Calculated properties

With HSE06, we obtain for Sn2PbSi (space group C2) an energy of formation of 0.19 eV per atom.
Calculations on Y3RhZn2 (space group P4/mmm) with r2SCAN yield an energy of formation of -0.57 eV per atom.
With r2SCAN, we obtain for ordered Ba₀.₁₂₅Sr₀.₈₇₅Si₂ (space group Pm) an energy of formation of -0.39 eV per atom.
With HSE06, we obtain for Ti₃VCN₃ (space group Pmm2) (remark: doubtful: it includes the strain energy of another functional's geometry) an energy of formation of -1.48 eV per atom.
With PBEsol, we obtain for ZnHg₂TeSSe (space group P2₁) an energy of formation of -0.32 eV per atom.
Calculations on ordered Sc₀.₅In₀.₅N (space group P3m1) with PET-OMat-S (machine-learned potential) yield an energy of formation of -0.83 eV per atom.
Calculations on ordered YTe₀.₅S₀.₅ (space group R3̄m) with SevenNet-l3i5 (machine-learned potential) yield an energy of formation of -1.69 eV per atom.
Calculations on YTeBr (space group P4/nmm) with PBEsol yield an energy of formation of -1.61 eV per atom.
With LDA, we obtain for CaIn₂O₄ (space group P2₁/m) (remark: doubtful: it includes the strain energy of another functional's geometry) an energy of formation of -2.22 eV per atom.
With r2SCAN+D4, we obtain for Sr2La2Ag2SeS5 (space group Cm) (remark: doubtful: it includes the strain energy of another functional's geometry) an energy of formation of -1.91 eV per atom.
Calculations on LiKHgTe (space group F4̄3m) with PET-OMat-S (machine-learned potential) yield an energy of formation of -0.63 eV per atom.
With MS2, we obtain for AlSe (space group R3m) (remark: doubtful: it includes the strain energy of another functional's geometry) an energy of formation of -0.82 eV per atom.